Relaxed structures from a DFT study of interstitial Si at the C core of the Lomer edge dislocation in SiC (F-43m)

They can include metastable forms and reference structures, such as a clean host or a free molecule. Learned potentials proposed many of the starting structures, and made any amorphous part.

The defect in the dipole's cell (C280Si281, charge -2), relaxed in r2SCAN:
561
Lattice="15.3561 -15.482 -1.5404 15.3562 15.482 1.5401 0 0 12.3218" pbc="T T T"
Si 15.343 -13.814 0.001
C 16.993 -12.718 0.001
C 13.94 -12.649 0.002
Si 15.76 -9.393 0.003
Si 18.841 -9.428 0.002
Si 12.743 -9.331 0.002
Si 9.724 -9.242 -0.005
C 14.277 -8.274 0.002
C 17.318 -8.301 0.003
C 20.436 -8.333 0.002
C 8.186 -8.224 -0.002
C 11.263 -8.234 -0.002
Si 6.654 -5.18 0.001
Si 9.723 -5.179 0.001
Si 12.726 -5.086 0.002
Si 15.718 -4.995 0.004
Si 18.802 -4.948 0.006
Si 21.961 -4.84 -0.01
Si 25.119 -4.839 -0.012
C 8.188 -4.19 0.001
C 5.187 -4.072 0.001
C 11.189 -4.073 0.001
C 14.148 -3.918 0.002
C 17.192 -3.867 0.004
C 20.307 -3.79 0.006
C 26.78 -3.786 0.003
C 23.542 -3.623 -0.032
Si 7.045 -1.044 0
Si 9.337 -1.044 0
Si 4.201 -0.677 0
Si 12.181 -0.675 -0.001
Si 1.162 -0.581 0
Si 15.216 -0.578 0
Si 18.303 -0.51 0
Si 28.782 -0.511 -0.001
Si 21.473 -0.362 0.005
Si 25.607 -0.361 0.003
C 15.093 -14.902 1.54
Si 14.092 -11.564 1.54
Si 17.144 -11.623 1.541
C 15.678 -10.488 1.541
C 18.775 -10.549 1.542
C 12.681 -10.389 1.54
Si 8.187 -7.211 1.541
Si 11.266 -7.211 1.541
Si 14.286 -7.204 1.542
Si 17.326 -7.189 1.543
Si 20.438 -7.178 1.541
Si 23.541 -7.173 1.538
C 6.645 -6.198 1.541
C 9.73 -6.198 1.541
C 12.768 -6.137 1.541
C 15.78 -6.089 1.543
C 18.859 -6.07 1.545
C 21.988 -6.002 1.537
Si 8.19 -3.183 1.54
Si 5.258 -3.026 1.541
Si 11.123 -3.026 1.54
Si 14.03 -2.828 1.541
Si 17.076 -2.761 1.542
Si 20.23 -2.662 1.542
Si 26.852 -2.659 1.539
Si 23.536 -2.511 1.528
C 6.776 -2.056 1.54
C 9.603 -2.056 1.54
C 3.944 -1.762 1.54
C 12.436 -1.762 1.539
C 15.446 -1.671 1.539
C 18.534 -1.609 1.54
C 28.556 -1.606 1.538
C 21.743 -1.473 1.539
C 25.343 -1.471 1.538
Si 6.254 1.443 1.541
Si 10.132 1.439 1.539
Si 3.074 1.605 1.541
Si 13.307 1.6 1.538
Si 16.388 1.661 1.54
Si 19.405 1.753 1.543
Si 27.677 1.76 1.543
Si 22.245 2.057 1.536
Si 24.834 2.06 1.535
C 8.184 2.422 1.539
C 4.798 2.664 1.542
C 11.578 2.667 1.537
C 14.737 2.767 1.538
C 17.788 2.833 1.54
C 20.69 3.028 1.54
C 26.392 3.03 1.539
C 23.54 3.291 1.534
Si 6.628 5.969 1.541
Si 9.746 5.967 1.539
Si 12.888 6.052 1.539
Si 15.968 6.085 1.541
Si 18.984 6.148 1.543
Si 22.003 6.239 1.536
C 8.186 7.139 1.539
C 11.291 7.152 1.539
C 14.411 7.184 1.54
C 17.451 7.21 1.542
C 20.464 7.249 1.539
Si 19.007 10.394 1.542
Si 12.927 10.533 1.543
Si 16.015 10.485 1.542
C 14.542 11.619 1.543
C 17.586 11.567 1.542
Si 15.344 -13.814 3.079
C 16.994 -12.718 3.08
C 13.941 -12.649 3.079
Si 15.761 -9.393 3.079
Si 18.843 -9.427 3.081
Si 12.743 -9.331 3.079
Si 9.724 -9.242 3.086
C 14.278 -8.274 3.079
C 17.319 -8.302 3.081
C 20.439 -8.331 3.081
C 8.186 -8.225 3.084
C 11.263 -8.234 3.083
Si 6.653 -5.178 3.081
Si 9.724 -5.177 3.08
Si 12.729 -5.084 3.08
Si 15.725 -4.991 3.081
Si 18.812 -4.941 3.083
Si 21.963 -4.853 3.083
Si 25.119 -4.852 3.081
C 8.188 -4.19 3.08
C 5.185 -4.071 3.08
C 11.191 -4.072 3.08
C 14.154 -3.916 3.081
C 17.202 -3.861 3.082
C 20.325 -3.782 3.083
C 26.763 -3.778 3.08
C 23.542 -3.66 3.083
Si 7.044 -1.043 3.08
Si 9.338 -1.043 3.079
Si 4.194 -0.677 3.081
Si 12.188 -0.675 3.079
Si 1.149 -0.581 3.081
Si 15.23 -0.58 3.08
Si 18.329 -0.514 3.082
Si 28.757 -0.514 3.08
Si 21.525 -0.371 3.083
Si 25.555 -0.37 3.082
C 5.911 0.379 3.081
C 10.47 0.378 3.078
C 2.82 0.519 3.081
C 13.562 0.518 3.078
C 16.645 0.578 3.079
C 19.739 0.671 3.08
C 27.352 0.676 3.08
C 22.721 1.05 3.083
C 24.364 1.051 3.081
Si 8.186 3.599 3.08
Si 4.923 3.776 3.082
Si 11.452 3.777 3.078
Si 14.585 3.86 3.078
Si 17.635 3.916 3.079
Si 20.599 4.077 3.081
Si 26.483 4.079 3.08
Si 23.54 4.253 3.081
C 6.602 4.804 3.081
C 9.771 4.803 3.079
C 12.955 4.935 3.078
C 16.051 4.996 3.079
C 19.046 5.093 3.081
C 22.012 5.24 3.082
C 25.07 5.24 3.081
Si 11.289 8.305 3.078
Si 14.404 8.293 3.08
Si 17.444 8.277 3.081
Si 20.464 8.27 3.081
C 18.962 9.346 3.082
C 12.871 9.415 3.082
C 15.951 9.396 3.082
C 9.741 9.482 3.075
Si 14.656 12.724 3.08
Si 17.707 12.656 3.08
C 16.289 13.813 3.08
C 15.111 -14.897 4.622
Si 14.106 -11.556 4.615
Si 17.153 -11.62 4.619
C 15.687 -10.484 4.618
C 18.78 -10.547 4.621
C 12.692 -10.383 4.617
Si 8.187 -7.207 4.622
Si 11.269 -7.207 4.621
Si 14.286 -7.205 4.619
Si 17.326 -7.19 4.62
Si 20.438 -7.178 4.624
Si 23.542 -7.172 4.624
C 6.643 -6.196 4.621
C 9.731 -6.196 4.62
C 12.77 -6.135 4.62
C 15.78 -6.09 4.62
C 18.859 -6.07 4.62
C 21.989 -6.001 4.629
Si 8.19 -3.183 4.62
Si 5.258 -3.026 4.62
Si 11.123 -3.026 4.62
Si 14.029 -2.828 4.621
Si 17.076 -2.761 4.623
Si 20.229 -2.662 4.624
Si 26.852 -2.659 4.622
Si 23.537 -2.51 4.639
C 6.776 -2.056 4.62
C 9.603 -2.056 4.619
C 3.944 -1.762 4.621
C 12.435 -1.762 4.62
C 15.446 -1.671 4.621
C 18.533 -1.609 4.624
C 28.557 -1.606 4.623
C 21.741 -1.473 4.627
C 25.345 -1.47 4.626
Si 6.254 1.443 4.62
Si 10.132 1.439 4.618
Si 3.074 1.605 4.621
Si 13.306 1.6 4.618
Si 16.388 1.661 4.619
Si 19.404 1.754 4.618
Si 27.678 1.76 4.618
Si 22.246 2.057 4.628
Si 24.835 2.06 4.627
C 8.184 2.422 4.619
C 4.798 2.664 4.622
C 11.578 2.667 4.617
C 14.737 2.766 4.617
C 17.788 2.832 4.618
C 20.69 3.027 4.623
C 26.393 3.029 4.622
C 23.541 3.292 4.63
Si 6.628 5.971 4.621
Si 9.746 5.968 4.619
Si 12.887 6.052 4.617
Si 15.968 6.085 4.617
Si 18.984 6.148 4.619
Si 22.003 6.239 4.627
C 8.187 7.142 4.62
C 11.29 7.154 4.619
C 14.41 7.183 4.618
C 17.451 7.209 4.619
C 20.464 7.248 4.624
Si 19.004 10.396 4.62
Si 12.917 10.54 4.62
Si 16.008 10.489 4.62
C 14.531 11.625 4.62
C 17.58 11.569 4.62
Si 15.381 -13.805 6.158
C 17.015 -12.712 6.159
C 13.98 -12.635 6.155
Si 15.763 -9.392 6.159
Si 18.844 -9.427 6.161
Si 12.746 -9.331 6.159
Si 9.727 -9.236 6.164
C 14.28 -8.274 6.16
C 17.32 -8.301 6.16
C 20.438 -8.332 6.162
C 8.186 -8.222 6.162
C 11.267 -8.231 6.161
Si 6.653 -5.178 6.16
Si 9.724 -5.178 6.16
Si 12.727 -5.085 6.159
Si 15.718 -4.996 6.16
Si 18.801 -4.949 6.159
Si 21.961 -4.837 6.177
Si 25.119 -4.836 6.175
C 8.188 -4.19 6.16
C 5.187 -4.072 6.16
C 11.189 -4.072 6.159
C 14.148 -3.917 6.16
C 17.191 -3.867 6.159
C 20.305 -3.79 6.16
C 26.782 -3.786 6.158
C 23.541 -3.619 6.199
Si 7.045 -1.045 6.16
Si 9.337 -1.044 6.16
Si 4.202 -0.677 6.161
Si 12.18 -0.675 6.16
Si 1.163 -0.58 6.161
Si 15.215 -0.579 6.161
Si 18.301 -0.511 6.163
Si 28.785 -0.51 6.161
Si 21.471 -0.362 6.162
Si 25.612 -0.36 6.16
C 5.916 0.38 6.161
C 10.465 0.379 6.159
C 2.829 0.521 6.162
C 13.552 0.52 6.159
C 16.625 0.583 6.161
C 19.706 0.684 6.162
C 27.384 0.689 6.16
C 22.713 1.035 6.178
C 24.373 1.037 6.176
Si 8.187 3.6 6.159
Si 4.928 3.777 6.161
Si 11.447 3.778 6.157
Si 14.576 3.863 6.156
Si 17.62 3.924 6.154
Si 20.583 4.082 6.16
Si 26.499 4.084 6.159
Si 23.54 4.232 6.185
C 6.603 4.805 6.161
C 9.769 4.804 6.158
C 12.95 4.937 6.156
C 16.042 5 6.156
C 19.036 5.099 6.157
C 22.013 5.229 6.173
C 25.069 5.229 6.172
Si 11.288 8.305 6.161
Si 14.404 8.293 6.157
Si 17.444 8.276 6.158
Si 20.461 8.274 6.161
C 18.96 9.348 6.16
C 12.871 9.415 6.157
C 15.951 9.395 6.158
C 9.741 9.483 6.167
Si 14.657 12.724 6.161
Si 17.707 12.655 6.16
C 16.29 13.813 6.161
C 15.196 -14.889 7.701
Si 14.112 -11.554 7.701
Si 17.157 -11.619 7.702
C 15.691 -10.482 7.701
C 18.782 -10.547 7.702
C 12.694 -10.384 7.701
Si 8.187 -7.206 7.701
Si 11.269 -7.207 7.701
Si 14.286 -7.206 7.701
Si 17.323 -7.191 7.702
Si 20.435 -7.181 7.703
Si 23.541 -7.174 7.703
C 6.643 -6.195 7.701
C 9.731 -6.196 7.701
C 12.77 -6.135 7.7
C 15.778 -6.09 7.701
C 18.855 -6.071 7.702
C 21.983 -6.006 7.706
Si 8.19 -3.185 7.7
Si 5.264 -3.028 7.7
Si 11.117 -3.028 7.7
Si 14.013 -2.832 7.701
Si 17.036 -2.77 7.699
Si 20.158 -2.678 7.696
Si 26.926 -2.674 7.693
C 6.778 -2.057 7.7
C 9.6 -2.058 7.699
C 3.956 -1.761 7.701
C 12.423 -1.762 7.7
C 15.416 -1.671 7.702
C 18.466 -1.607 7.704
C 28.624 -1.605 7.703
C 21.562 -1.44 7.704
C 25.531 -1.43 7.703
Si 6.264 1.445 7.7
Si 10.121 1.441 7.698
Si 3.094 1.608 7.7
Si 13.287 1.604 7.697
Si 16.349 1.67 7.697
Si 19.339 1.776 7.69
Si 27.743 1.782 7.69
Si 22.187 2.05 7.702
Si 24.892 2.053 7.701
C 8.184 2.422 7.698
C 4.809 2.666 7.701
C 11.567 2.668 7.697
C 14.715 2.772 7.696
C 17.748 2.848 7.694
C 20.65 3.037 7.694
C 26.432 3.038 7.693
C 23.54 3.236 7.739
Si 6.629 5.969 7.702
Si 9.745 5.967 7.7
Si 12.886 6.052 7.698
Si 15.965 6.086 7.698
Si 18.982 6.148 7.7
Si 21.999 6.245 7.705
C 8.186 7.14 7.702
C 11.291 7.152 7.7
C 14.409 7.185 7.697
C 17.448 7.21 7.699
C 20.46 7.252 7.702
Si 19.007 10.395 7.7
Si 12.927 10.533 7.697
Si 16.015 10.484 7.698
C 14.543 11.619 7.697
C 17.585 11.567 7.7
Si 23.523 -2.409 7.805
Si 15.38 -13.805 9.244
C 17.014 -12.712 9.244
C 13.979 -12.634 9.247
Si 15.762 -9.393 9.243
Si 18.843 -9.428 9.244
Si 12.745 -9.331 9.243
Si 9.727 -9.236 9.238
C 14.279 -8.274 9.242
C 17.319 -8.301 9.243
C 20.437 -8.333 9.243
C 8.186 -8.222 9.24
C 11.267 -8.231 9.241
Si 6.654 -5.179 9.242
Si 9.723 -5.178 9.241
Si 12.724 -5.086 9.242
Si 15.713 -4.996 9.242
Si 18.795 -4.949 9.245
Si 21.951 -4.848 9.243
Si 25.127 -4.846 9.242
C 8.188 -4.19 9.241
C 5.188 -4.072 9.242
C 11.188 -4.073 9.241
C 14.144 -3.917 9.242
C 17.183 -3.866 9.243
C 20.296 -3.787 9.244
C 26.79 -3.783 9.241
C 23.538 -3.665 9.244
Si 7.048 -1.048 9.241
Si 9.333 -1.048 9.241
Si 4.223 -0.677 9.242
Si 12.159 -0.675 9.241
Si 1.22 -0.581 9.242
Si 15.157 -0.579 9.242
Si 18.147 -0.517 9.243
Si 28.937 -0.517 9.241
Si 21.043 -0.36 9.244
Si 26.037 -0.357 9.241
Si 23.54 -0.171 9.229
C 5.928 0.381 9.242
C 10.452 0.381 9.239
C 2.862 0.524 9.242
C 13.519 0.524 9.238
C 16.538 0.591 9.241
C 19.465 0.704 9.24
C 27.623 0.707 9.242
C 22.192 1.017 9.244
C 24.891 1.021 9.241
Si 8.186 3.599 9.241
Si 4.93 3.777 9.243
Si 11.445 3.778 9.239
Si 14.571 3.865 9.239
Si 17.615 3.927 9.241
Si 20.581 4.082 9.243
Si 26.5 4.083 9.241
Si 23.54 4.245 9.242
C 6.604 4.804 9.242
C 9.768 4.804 9.24
C 12.947 4.938 9.238
C 16.037 5.002 9.239
C 19.033 5.098 9.241
C 22.009 5.234 9.242
C 25.073 5.234 9.242
Si 11.292 8.302 9.241
Si 14.405 8.292 9.239
Si 17.445 8.275 9.24
Si 20.461 8.274 9.241
C 18.961 9.348 9.241
C 12.874 9.414 9.239
C 15.953 9.394 9.239
C 9.744 9.479 9.245
Si 14.695 12.715 9.237
Si 17.724 12.652 9.24
C 16.319 13.813 9.242
Si 23.53 -2.422 10.691
C 23.54 3.236 10.746
C 15.11 -14.897 10.78
Si 14.106 -11.556 10.788
Si 17.152 -11.62 10.785
C 15.687 -10.483 10.786
C 18.778 -10.548 10.785
C 12.692 -10.383 10.785
Si 8.187 -7.208 10.781
Si 11.268 -7.208 10.782
Si 14.285 -7.206 10.783
Si 17.323 -7.191 10.785
Si 20.434 -7.181 10.783
Si 23.541 -7.174 10.781
C 6.644 -6.196 10.782
C 9.73 -6.196 10.782
C 12.769 -6.136 10.782
C 15.778 -6.09 10.784
C 18.855 -6.071 10.785
C 21.984 -6.007 10.781
Si 8.19 -3.185 10.782
Si 5.264 -3.029 10.783
Si 11.117 -3.028 10.782
Si 14.013 -2.832 10.784
Si 17.04 -2.769 10.787
Si 20.16 -2.678 10.793
Si 26.92 -2.674 10.79
C 6.778 -2.057 10.782
C 9.6 -2.058 10.782
C 3.956 -1.762 10.782
C 12.423 -1.762 10.781
C 15.418 -1.671 10.781
C 18.471 -1.607 10.78
C 28.619 -1.605 10.778
C 21.572 -1.439 10.784
C 25.518 -1.432 10.782
Si 6.263 1.445 10.782
Si 10.122 1.441 10.781
Si 3.093 1.608 10.784
Si 13.287 1.604 10.781
Si 16.35 1.67 10.784
Si 19.338 1.776 10.793
Si 27.742 1.782 10.793
Si 22.188 2.048 10.784
Si 24.891 2.052 10.782
C 8.184 2.422 10.781
C 4.808 2.666 10.784
C 11.567 2.668 10.779
C 14.715 2.773 10.78
C 17.748 2.848 10.786
C 20.65 3.037 10.791
C 26.431 3.038 10.789
Si 6.628 5.969 10.783
Si 9.746 5.967 10.781
Si 12.886 6.052 10.78
Si 15.966 6.086 10.782
Si 18.982 6.148 10.783
Si 21.999 6.245 10.779
C 8.186 7.139 10.782
C 11.291 7.152 10.78
C 14.409 7.185 10.78
C 17.449 7.21 10.782
C 20.461 7.252 10.781
Si 19.009 10.394 10.782
Si 12.933 10.533 10.781
Si 16.019 10.483 10.781
C 14.55 11.619 10.781
C 17.589 11.567 10.782
C 5.916 0.38 12.322
C 10.465 0.379 12.32
C 2.829 0.52 12.322
C 13.552 0.52 12.318
C 16.627 0.583 12.319
C 19.708 0.684 12.321
C 27.382 0.688 12.322
C 22.714 1.035 12.309
C 24.372 1.038 12.308
Si 8.186 3.599 12.322
Si 4.927 3.776 12.324
Si 11.448 3.778 12.32
Si 14.577 3.863 12.322
Si 17.62 3.925 12.327
Si 20.583 4.082 12.325
Si 26.498 4.084 12.323
Si 23.54 4.232 12.3
C 6.603 4.804 12.323
C 9.769 4.804 12.321
C 12.95 4.937 12.32
C 16.042 5.001 12.323
C 19.035 5.099 12.326
C 22.013 5.229 12.312
C 25.069 5.229 12.311
Si 11.292 8.302 12.321
Si 14.406 8.292 12.322
Si 17.446 8.276 12.323
Si 20.462 8.273 12.322
C 18.962 9.348 12.323
C 12.875 9.414 12.323
C 15.953 9.395 12.323
C 9.744 9.478 12.319
Si 14.693 12.715 12.325
Si 17.724 12.652 12.323
C 16.318 13.813 12.322
